Simulation summary

rhombohedral Mg3CaCs4F12 (R-3m), conduction-band electrons | HSE06 + SOC | thermoelectric power (TEP) at 600 K with doping of 1e+18 per cubic centimetre: -480 μV K⁻¹ | thermoelectric power (TEP) at 600 K with doping of 1e+19 per cubic centimetre: -285 μV K⁻¹ | thermoelectric power (TEP) at 600 K with doping of 1e+20 per cubic centimetre: -115 μV K⁻¹
α-sodium hexafluoroarsenate, conduction-band electrons | HSE06 + SOC | thermoelectric power (TEP) at 600 K with doping of 1e+18 per cubic centimetre: -567 μV K⁻¹ | thermoelectric power (TEP) at 600 K with doping of 1e+19 per cubic centimetre: -370 μV K⁻¹ | thermoelectric power (TEP) at 600 K with doping of 1e+20 per cubic centimetre: -183 μV K⁻¹ | thermoelectric power (TEP) at 600 K with doping of 1e+21 per cubic centimetre: -54 μV K⁻¹
Ag2SnGeS4 (Pmn21), electrons | HSE06 + SOC | thermoelectric power (TEP) at 600 K with doping of 1e+18 per cubic centimetre: -669 μV K⁻¹ | thermoelectric power (TEP) at 600 K with doping of 1e+19 per cubic centimetre: -472 μV K⁻¹ | thermoelectric power (TEP) at 600 K with doping of 1e+20 per cubic centimetre: -285 μV K⁻¹ | thermoelectric power (TEP) at 600 K with doping of 1e+21 per cubic centimetre: -133 μV K⁻¹
monoclinic MgCu2SiSe2S2 (C2), hole-type charge carriers | HSE06 + SOC | thermoelectric power (TEP) at 600 K with doping of 1e+18 per cubic centimetre: 705 μV K⁻¹ | thermoelectric power (TEP) at 600 K with doping of 1e+19 per cubic centimetre: 507 μV K⁻¹ | thermoelectric power (TEP) at 600 K with doping of 1e+20 per cubic centimetre: 317 μV K⁻¹ | thermoelectric power (TEP) at 600 K with doping of 1e+21 per cubic centimetre: 162 μV K⁻¹
rhombohedral gallium telluride (R3m), hole-type charge carriers | HSE06 + SOC | thermoelectric power (TEP) at 600 K with doping of 1e+18 per cubic centimetre: 448 μV K⁻¹ | thermoelectric power (TEP) at 600 K with doping of 1e+19 per cubic centimetre: 256 μV K⁻¹ | thermoelectric power (TEP) at 600 K with doping of 1e+20 per cubic centimetre: 101 μV K⁻¹
cubic germanium selenide, conduction-band electrons | HSE06 + SOC | thermoelectric power (TEP) at 600 K with doping of 1e+18 per cubic centimetre: 28 μV K⁻¹ | thermoelectric power (TEP) at 600 K with doping of 1e+19 per cubic centimetre: -242 μV K⁻¹ | thermoelectric power (TEP) at 600 K with doping of 1e+20 per cubic centimetre: -165 μV K⁻¹ | thermoelectric power (TEP) at 600 K with doping of 1e+21 per cubic centimetre: -91 μV K⁻¹
monoclinic C7H7MgNO6 (C2/c), conduction-band electrons | HSE06 + SOC | thermoelectric power (TEP) at 600 K with doping of 1e+18 per cubic centimetre: -755 μV K⁻¹ | thermoelectric power (TEP) at 600 K with doping of 1e+19 per cubic centimetre: -557 μV K⁻¹ | thermoelectric power (TEP) at 600 K with doping of 1e+20 per cubic centimetre: -359 μV K⁻¹ | thermoelectric power (TEP) at 600 K with doping of 1e+21 per cubic centimetre: -167 μV K⁻¹
rhombohedral Ag6SrF8 (R-3), hole-type charge carriers | HSE06 + SOC (remark: The holes are so heavy that they may hop rather than move in bands, which the calculation assumes) | thermoelectric power (TEP) at 600 K with doping of 1e+18 per cubic centimetre: 880 μV K⁻¹ | thermoelectric power (TEP) at 600 K with doping of 1e+19 per cubic centimetre: 682 μV K⁻¹ | thermoelectric power (TEP) at 600 K with doping of 1e+20 per cubic centimetre: 484 μV K⁻¹ | thermoelectric power (TEP) at 600 K with doping of 1e+21 per cubic centimetre: 290 μV K⁻¹
chalcopyrite BeSiAs2, hole-type charge carriers | HSE06 + SOC | thermoelectric power (TEP) at 600 K with doping of 1e+18 per cubic centimetre: 560 μV K⁻¹ | thermoelectric power (TEP) at 600 K with doping of 1e+19 per cubic centimetre: 364 μV K⁻¹ | thermoelectric power (TEP) at 600 K with doping of 1e+20 per cubic centimetre: 188 μV K⁻¹ | thermoelectric power (TEP) at 600 K with doping of 1e+21 per cubic centimetre: 72 μV K⁻¹
wurtzite gallium arsenide, hole-type charge carriers | HSE06 + SOC | thermoelectric power (TEP) at 600 K with doping of 1e+18 per cubic centimetre: 503 μV K⁻¹ | thermoelectric power (TEP) at 600 K with doping of 1e+19 per cubic centimetre: 313 μV K⁻¹ | thermoelectric power (TEP) at 600 K with doping of 1e+20 per cubic centimetre: 155 μV K⁻¹ | thermoelectric power (TEP) at 600 K with doping of 1e+21 per cubic centimetre: 60 μV K⁻¹
CaGeF6 (R-3), holes | r2SCAN + SOC (remark: The holes are so heavy that they may hop rather than move in bands, which the calculation assumes) | thermoelectric power (TEP) at 600 K with doping of 1e+18 per cubic centimetre: 968 μV K⁻¹ | thermoelectric power (TEP) at 600 K with doping of 1e+19 per cubic centimetre: 770 μV K⁻¹ | thermoelectric power (TEP) at 600 K with doping of 1e+20 per cubic centimetre: 572 μV K⁻¹ | thermoelectric power (TEP) at 600 K with doping of 1e+21 per cubic centimetre: 373 μV K⁻¹
monoclinic SnAu3P7 (P2_1/m), conduction-band electrons | HSE06 + SOC | thermoelectric power (TEP) at 600 K with doping of 1e+18 per cubic centimetre: -367 μV K⁻¹ | thermoelectric power (TEP) at 600 K with doping of 1e+19 per cubic centimetre: -300 μV K⁻¹ | thermoelectric power (TEP) at 600 K with doping of 1e+20 per cubic centimetre: -123 μV K⁻¹ | thermoelectric power (TEP) at 600 K with doping of 1e+21 per cubic centimetre: -61 μV K⁻¹
hexagonal SnZnY (P6_3/mmc), conduction-band electrons | r2SCAN + SOC (remark: The undoped crystal's own electrons and holes change the coefficient by 10 μV/K or more up to 10²¹ per cm³ at 300 K, up to 10²¹ at 600 K and up to 10²¹ at 900 K, and the second set's often at heavier doping and lower temperature too. Those values hang on the overlap, and on giving electrons and holes the same relaxation time. r2SCAN can close a real gap. HSE06 gives these bands no gap) | thermoelectric power (TEP) at 600 K with doping of 1e+18 per cubic centimetre: -22 μV K⁻¹ | thermoelectric power (TEP) at 600 K with doping of 1e+19 per cubic centimetre: -22 μV K⁻¹ | thermoelectric power (TEP) at 600 K with doping of 1e+20 per cubic centimetre: -23 μV K⁻¹ | thermoelectric power (TEP) at 600 K with doping of 1e+21 per cubic centimetre: -21 μV K⁻¹
orthorhombic dicalcium aluminate (Fmmm), conduction-band electrons | r2SCAN + SOC | thermoelectric power (TEP) at 600 K with doping of 1e+18 per cubic centimetre: -490 μV K⁻¹ | thermoelectric power (TEP) at 600 K with doping of 1e+19 per cubic centimetre: -294 μV K⁻¹ | thermoelectric power (TEP) at 600 K with doping of 1e+20 per cubic centimetre: -122 μV K⁻¹
monoclinic Ca5Si2N6 (C2/c), conduction-band electrons | r2SCAN + SOC | thermoelectric power (TEP) at 600 K with doping of 1e+18 per cubic centimetre: -536 μV K⁻¹ | thermoelectric power (TEP) at 600 K with doping of 1e+19 per cubic centimetre: -343 μV K⁻¹ | thermoelectric power (TEP) at 600 K with doping of 1e+20 per cubic centimetre: -184 μV K⁻¹ | thermoelectric power (TEP) at 600 K with doping of 1e+21 per cubic centimetre: -78 μV K⁻¹
HP-Bi2O3 (P31c), holes | HSE06 + SOC | thermoelectric power (TEP) at 600 K with doping of 1e+18 per cubic centimetre: 722 μV K⁻¹ | thermoelectric power (TEP) at 600 K with doping of 1e+19 per cubic centimetre: 524 μV K⁻¹ | thermoelectric power (TEP) at 600 K with doping of 1e+20 per cubic centimetre: 328 μV K⁻¹ | thermoelectric power (TEP) at 600 K with doping of 1e+21 per cubic centimetre: 142 μV K⁻¹